DFT results

LaBi2O4Br (P4/mmm), +1.6% uniaxial strain along [100], other dimensions held | DFT-PBEsol (remark: without LO-TO splitting) | highest Γ-point phonon frequency: 491 cm^-1
hexagonal ZnHf₂N (No. 194), pressure: 6 GPa | DFT-r2SCAN (remark: without LO-TO splitting) | highest Γ-point phonon frequency: 565 cm^-1
rhombohedral ordered GaP₀.₈As₀.₂ (No. 160), at the lattice parameters of Ga₅P₄Sb | DFT-r2SCAN (remark: without LO-TO splitting) | highest Γ-point phonon frequency: 365 cm^-1
rhombohedral BeLiP (No. 166) | PET-OMAD-S (machine-learned potential) (remark: without LO-TO splitting) | highest Γ-point phonon frequency: 543 cm^-1
trigonal VZrCSi (No. 164) | PET-OMAD-S (machine-learned potential) (remark: without LO-TO splitting) | highest Γ-point phonon frequency: 660 cm^-1
rhombohedral Mo₃Nb₂ (No. 166), pressure: 4 GPa | DFT-PBEsol (remark: without LO-TO splitting) | highest Γ-point phonon frequency: 255 cm^-1
Nb3V2Cr (Cmmm), +1.2% biaxial strain in the (001) plane | PET-MAD-S 1.6 (machine-learned potential) (remark: without LO-TO splitting) | highest Γ-point phonon frequency: 241 cm^-1
monoclinic Al₂In₂N₃Sb (No. 6), under biaxial strain of +3% in the (100) plane | DFT-PBEsol (remark: without LO-TO splitting) | highest Γ-point phonon frequency: 681 cm^-1
rhombohedral ordered Ga₀.₅Al₀.₅O (No. 166), ε_[1-100] = +2.4%, uniaxial | PET-MAD-S 1.6 (machine-learned potential) (remark: without LO-TO splitting) | highest Γ-point phonon frequency: 766 cm^-1
Ni2B (I4/mcm), -2.4% uniaxial strain along [001] | DFT-PBEsol (remark: without LO-TO splitting) | highest Γ-point phonon frequency: 498 cm^-1
TiSi2-type titanium digermanide, +1% biaxial strain parallel to (001), zero out-of-plane strain | PET-MAD-S 1.6 (machine-learned potential) (remark: without LO-TO splitting) | highest Γ-point phonon frequency: 304 cm^-1
K2LaBiS4 (P2/m) | DFT-PBEsol (remark: without LO-TO splitting) | highest Γ-point phonon frequency: 255 cm^-1